Simulation summary

Formula & Symmetry & System & Theory & Remark & Result \\
\hline
an O vacancy in amorphous InGaZnO4 of low density (4.75 g/cm³) & - & 168-atom sample no. 6 & DFT (r2SCAN) & a learned potential made the glass; not checked against measurements & long-range migration barrier from the deepest site (charge +2) 1.66 eV \\
amorphous Al$_2$O$_3$ film surface with an areal OH density of 7.2/nm² & - & bis(tert-butylimido)bis(dimethylamido)molybdenum adsorbed on a full inhibitor layer of ethanol (bound by EtOH + OH* → C2H5O* + H2O; 5.4 per nm²), cell footprint 1.11 nm² & ωB97M-V//r2SCAN+rVV10 & not checked against measurements; crowded by its periodic images; one patch of a glass that a learned potential made; the slab has a lower form & molecular adsorption energy (negative if bound) -0.96 eV \\
all-amorphous HfO$_2$-on-InGa$_3$Zn$_2$O$_8$ stack & - & model's 4 O atoms bonded to three Ga and one In in the amorphous InGa3Zn2O8 in a stack & PBEsol on HSE06 geometries & atoms' shifts narrowly missed their lab check; one small model of the interface & mean initial-state O 1s binding-energy shift (relative to the mean line inside the amorphous InGa3Zn2O8) 0.18 eV; lowest initial-state O 1s binding-energy shift (relative to the mean line inside the amorphous InGa3Zn2O8) 0.00 eV; highest initial-state O 1s binding-energy shift (relative to the mean line inside the amorphous InGa3Zn2O8) 0.42 eV \\
O vacancy near the interface of monoclinic HfO$_2$(001) on amorphous SiO$_2$ & - & interface 2, depth 3.5 Å into a-SiO$_2$, 2 silicon neighbors & hybrid DFT (HSE06) & one site in one model; a metastable level; this method missed its lab check & transition level above valence band of monoclinic HfO2 (+1/0) 1.09 eV; transition level below conduction band of monoclinic HfO2 (+1/0) 4.59 eV; transition level above valence band of amorphous SiO2 (+1/0) 1.70 eV; transition level below conduction band of amorphous SiO2 (+1/0) 5.78 eV \\
β-silicon nitride & - & chromium dopant on a silicon site, charge -2, spin 2, about Cs symmetry, nucleus: Si with 4 N at 1.66 to 1.75 Å, 3.01 Å from the atom with the most spin, mean of 2 alike & r2SCAN on HSE06 geometries & - & net spin on the atom (in its Voronoi cell) 0.013 electrons \\
reaction Ru(EtCp)(dmpd)* → Ru(dmpd)* + (EtCp)* on Ru(0001) precovered with 7.5 O per nm² & - & 1.59 nm² cell, dmpd: 2,4-dimethylpentadienyl & r2SCAN+rVV10//rev-vdW-DF2 & the same calculation in rev-vdW-DF2 missed its lab check on clean surfaces' barriers; DFT didn't follow the whole path; the clean surface's value is doubtful; it binds differently on the clean surface & energy of the transition state less that on the clean surface, both relative to the gas 0.73 eV \\
monoclinic hafnium oxide & - & titanium–fluorine complex (Ti$_\text{Hf}$–F$_\text{i}$), most stable geometry for each charge state & hybrid DFT (HSE06) & the supercell may bias an open shell's anisotropy; not checked against measurements & change in formation energy at a hydrostatic volume change of -1.5% (charge -2, Fermi level at the valence band top) 46 meV; change in formation energy at a hydrostatic volume change of +1.5% (charge -2, Fermi level at the valence band top) -6 meV; change in formation energy at -2% biaxial strain in the (001) plane (charge -2, Fermi level at the valence band top) 72 meV; change in formation energy at -1% strain under uniaxial stress along [100] (charge -2, Fermi level at the valence band top) 30 meV; change in formation energy at +1% strain under uniaxial stress along [100] (charge -2, Fermi level at the valence band top) -30 meV \\
gaseous GaH(OH2) & - & name: aquahydridogallium & binary-encounter-Bethe (BEB) theory on Hartree-Fock orbitals with an ωB97M-V threshold & not checked against measurements & total electron-impact ionization cross section at 8 eV 0.101 Å²; total electron-impact ionization cross section at 10 eV 0.811 Å²; total electron-impact ionization cross section at 12 eV 1.43 Å²; total electron-impact ionization cross section at 15 eV 2.32 Å²; total electron-impact ionization cross section at 20 eV 3.61 Å²; total electron-impact ionization cross section at 30 eV 5.24 Å² \\
zinc blende AlN with Y on 50% of the cation sites & - & stress-free, one quasi-random Al24Y24N48 cell & HSE06 on r2SCAN+rVV10 geometries & not checked against measurements & energy relative to the wurtzite phase 169.8 meV per formula unit \\
α-cristobalite SiO$_2$(101) with 4.9 Q3 silanols (single Si-OH) per nm² & - & reaction O-HfCl3* + MeNH2 → O-HfCl2(NHMe)* + HCl (co-reactant's ligand exchange; following O-H* + HfCl4 → O-HfCl3* + HCl; the grafted Hf is bonded to one O and one OH of the surface), cell cross-section 1.63 nm² parallel to the surface & r2SCAN+rVV10 & the saddle may be that of another motion & H-Cl distance at the transition state (a bond that the reaction forms) 1.29 Å; Hf-N distance at the transition state (a bond that the reaction forms) 2.01 Å; N-H distance at the transition state (a bond that the reaction breaks) 2.85 Å; Hf-Cl distance at the transition state (a bond that the reaction breaks) 5.14 Å; lower bound on the transition state's imaginary frequency 58 cm-1 \\
N$_2$ adsorbed on the TiSi$_2$ (131) facet terminated by silicon and titanium (C54 structure, a axis shortest, c axis longest) & - & - & rev-vdW-DF2 & this method missed its lab check & adsorption energy (negative if bound) -0.82 eV; formation energy (against NH3(g) and H2(g)) 0.86 eV \\
bare TiN(100) versus amorphous SiO$_2$ with 4.1 OH per nm² & - & initial uptake of HfCl4 after the inhibitor butylphosphonic acid (100 Pa; a layer with a one-molecule gap in each cell wherever it stays), at 10 Pa precursor & transition-state theory on optB88-vdW//r2SCAN+rVV10 (no better than guessing on published processes) & r2SCAN+rVV10 missed its lab check on sticking probabilities; first steps on ideal surfaces, not a film's selectivity; one patch of a glass that a learned potential made; the slab has a lower form; this approach missed its lab check on selectivity; uptake on SiO2 may be too high; uptake on TiN(100) is rough & log10 of the uptake rate on TiN(100) over that on SiO2 (150 °C) -19.5; log10 of the uptake rate on TiN(100) over that on SiO2 (250 °C) -16.8; log10 of the uptake rate on TiN(100) over that on SiO2 (350 °C) -14.8 \\
Cl-covered Mo(100) at a coverage of 5.1 Cl atoms/nm², starting from the clean surface & - & reaction 1/2 Cl2(g) → Cl(surface), simulation cell with a 0.79 nm² cross-section parallel to the surface & r2SCAN+rVV10 & this method missed its lab check; a rebuilt layer, which a real surface needn't reach; r2SCAN+rVV10's magnetism here may be an artefact & mean reaction energy (from zero up to this coverage) -3.47 eV; mean reaction energy (from 2.5 per nm² up to this coverage) -3.45 eV \\
silicon & - & substitutional molybdenum, charge -1, spin 1/2, about D2d symmetry, nucleus: Si with 4 Si at 2.35 to 2.36 Å, 7.71 Å from the atom with the most spin, mean of 4 alike & hybrid DFT (HSE06) & the isotropic part lacks core polarization & principal ²⁹Si hyperfine value (smallest in size) -1.42 MHz; principal ²⁹Si hyperfine value (middle in size) -1.55 MHz; principal ²⁹Si hyperfine value (largest in size) -1.79 MHz \\
As dangling-bond centre with one As, one Ga and one In neighbour near the interface of Al$_2$O$_3$ and As-terminated In$_{0.5}$Ga$_{0.5}$As(001) & - & 1.3 Å into the In0.5Ga0.5As from interface 1, the upper As-terminated (001) face of In0.5Ga0.5As against Al2O3, total charge 0, reaction: As-H + H2O → As-OH + H2 & r2SCAN + harmonic transition-state theory & one path at one site in one model; an end point may not be fully relaxed; more than one step, with one saddle converged; the path dips below its end; only H's modes are counted; no tunnelling; not checked against measurements & kinetic isotope effect on the reverse rate, hydrogen over deuterium (at 125 °C) 1.7; kinetic isotope effect on the reverse rate, hydrogen over deuterium (at 400 °C) 1.7 \\
hexagonal zirconium monophosphide & P6$_3$/mmc & - & rev-vdW-DF2 & - & highest phonon frequency, without LO-TO splitting 395 cm-1; zero-point energy 0.045 eV/atom; vibrational entropy at 298 K per mole of formula units 50.2 J/(mol K) \\
bare Pt(111) & - & reaction Ru(tmm)(CO)3 → Ru(tmm)(CO)2* + CO* (Ru(tmm)(CO)3 = tricarbonyl(trimethylenemethane)ruthenium) at a full inhibitor layer of bis(dimethylamino)dimethylsilane (bound by SiMe2(NMe2)2 → SiC6H17N2* + ½ H2; 1.2 per nm²), 1.67 nm² cell, gas at 10 Pa & transition-state theory on rev-vdW-DF2//r2SCAN+rVV10 & not checked against measurements; with estimated vibrations & Arrhenius activation energy of the reaction from the adsorbed state (250 °C) 0.06 eV; log10 of the rate constant of the reaction from the adsorbed state in s⁻¹ (250 °C) 12.5; log10 of the reverse rate constant in s⁻¹ (250 °C) 3.1; log10 of the reaction probability per collision (250 °C) 0.0 \\
(0001)-oriented GaN with +1.5% in-plane lattice strain and an otherwise H-covered surface & - & reaction NH2* + H* → NH3(g) (recombinative desorption) at two neighbouring top atoms (Ga-NH2 and Ga-H), H-covered to 0.75 monolayer, 1.08 nm² periodic surface cell & RPBE//r2SCAN+rVV10 & r2SCAN+rVV10 missed its lab check on barriers & activation barrier 1.19 eV; reverse barrier (from the adsorbed products) 0.55 eV; overall barrier (largest rise from any state to a later one, desorption included) 1.84 eV \\
antipolar orthorhombic (Pbca) ZrO2 with Sc on 6.25% of the cation sites and compensating vacancies on 1.56% of the O sites & - & clamped to the polar phase's (111) plane at +3% biaxial strain, in its own lowest orientation, one quasi-random Zr30Sc2O63 cell & r2SCAN+rVV10 & not checked against measurements & shortest edge of the pseudocubic cell 5.105 Å; middle edge of the pseudocubic cell 5.159 Å; longest edge of the pseudocubic cell 5.307 Å \\
gaseous C2H5F & - & name: fluoroethane & ωB97X-D3(BJ) & - & Hirshfeld charge on the CH3 group 0.03 e; Hirshfeld charge on the CH2 group 0.11 e; Hirshfeld charge on the F atom -0.13 e \\
amorphous In-Ga-Zn-O (In:Ga:Zn = 2:1:2) & - & Zn atom (bonded to 4 O; 3.85 Å from the defect) at an O vacancy (charge +2; the missing O was bonded to 3 In and 1 Zn; nearest metals In at 2.1 Å, Zn at 2.1 Å, In at 2.3 Å, In at 2.7 Å and In at 3.3 Å) & HSE06 on r2SCAN geometries & such values missed their lab check; a learned potential made the glass & quadrupole coupling C_Q of ⁶⁷Zn 18.6 MHz \\
acetic acid adsorbed on bare NiSi(010), in the setting Pnma, whose b is the shortest axis & - & coverage 0.89 per nm², intact & r2SCAN+rVV10 & the thin slab distorts; the surface is metastable, as it has a lower form; at best metastable, as a reacted form is lower in r2SCAN+rVV10 & shortest bond from adsorbate O to surface Ni 2.07 Å; shortest bond from adsorbate C to surface Si 1.99 Å; shortest bond from adsorbate O to surface Si 1.68 Å; largest change in C-O bond length on adsorption 0.193 Å; largest change in C-H bond length on adsorption 0.007 Å; largest change in C-C bond length on adsorption 0.006 Å \\
anatase TiO$_2$/GeO$_2$ (001) superlattice & - & 3/1 cation-layer stacking, stress-free & r2SCAN+rVV10 & not checked against measurements & energy relative to 0.75 anatase TiO2 + 0.25 rutile GeO2 109.9 meV per formula unit \\
free-standing (01-11) film of 6 cation layers cut from hexagonal (P-3m1) La2O3 & - & orientation referred to a 3.9 Å × 3.9 Å × 6.1 Å cell, 2×1 periodic cell, after adsorption of 3 HCl per 55 Å² on each face & LDA on r2SCAN+rVV10 geometries & not checked against measurements & surface energy (mean of both faces, relative to the crystal and free HCl at 0 K) -0.9 J/m2; energy relative to the bulk hexagonal (P-3m1) phase and free HCl at 0 K -270.4 meV per cation; energy change from the bare film (per HCl taken up, negative if favorable) -2.055 eV \\
bare TiN(100) & - & reaction [Cl]* + Ru(EtCp)2 → EtCp* + [Cl]Ru(EtCp) (Ru(EtCp)2 = bis(ethylcyclopentadienyl)ruthenium) at a full inhibitor layer of dichlorodimethylsilane (bound by SiMe2Cl2 → SiC2H6Cl* + Cl*; 1.7 per nm²), 1.78 nm² cell, gas at 10 Pa & transition-state theory on optB88-vdW//r2SCAN+rVV10 & not checked against measurements; no saddle was found; the products lie above the transition state; with estimated vibrations & log10 of the reaction probability per collision (250 °C) -29.3 \\
the reaction Ru(acac)3(g) + 2 SiH3Cl(g) → RuSi(s) + 3 CH3CHO(g) + 2 CH3CCH(g) + SiCl2(g) + 3 CO(g) + 7/2 H2(g) & - & acac: acetylacetonate & RPBE//rev-vdW-DF2 & this method missed its lab check, putting depositions too far uphill & electronic reaction energy 6.30 eV; reaction free energy with each gas at 1 bar (200 °C) -1.71 eV; reaction free energy with each gas at 1 bar (300 °C) -3.18 eV; reaction free energy with each gas at 1 bar (400 °C) -4.65 eV \\
pre-reaction complex of the gas-phase ligand exchange WCl$_5$ + SiH$_3$N(CH$_3$)$_2$ → W(N(CH$_3$)$_2$)Cl$_4$ + SiH$_3$Cl & - & multiplicity = 2 & ωB97M-V//ωB97X-D3(BJ) & not checked against measurements; strong spin-orbit coupling is left out & enthalpy at 298 K relative to the separated reactants -86.9 kJ/mol \\
the fourth transition state in the aqueous cleavage of the Si-N bond of Si(NH2)2(OH)-NHSiH3 (a cluster model of silicon nitride) by HCl & - & 3 further explicit waters, etchant at 1 mol/L, its parts already together, associative path; at this point: Si-N breaks and Si-Cl breaks & B3LYP-D4/C-PCM & - & Si-N distance (bond to the leaving group) 2.560 Å; magnitude of the imaginary frequency 111 cm-1 \\
reaction CHC* → CH* + C* on Si-terminated hexagonal MoSi2(10-11) & - & - & r2SCAN+rVV10//rev-vdW-DF2 & the same calculation in rev-vdW-DF2 missed its lab check & activation barrier from the adsorbed reactant 2.15 eV \\
amorphous In-Ga-Zn oxide (In:Ga:Zn = 1:3:6) & - & In atom (bonded to 5 O; 3.77 Å from the defect) at an O vacancy holding one H (charge -1; as H on metal; the missing O was bonded to 1 Ga and 3 Zn; nearest metals Ga at 1.7 Å, Zn at 2.0 Å, Zn at 2.7 Å, Zn at 3.1 Å and Zn at 3.2 Å) & DFT (r2SCAN) & not checked against measurements; a learned potential made the glass; it may ionize in a larger cell; metals trap two of the electrons, and in HSE06 such forms are almost never as stable as charge +1; without the cell's charged background, about 0.2 eV higher per unit of positive charge; with the core hole its sign may differ & initial-state In 1s binding-energy shift (relative to its element's mean in the defect-free film) 0.06 eV; initial-state In 1s binding-energy shift (relative to the same atom without the defect) -0.14 eV \\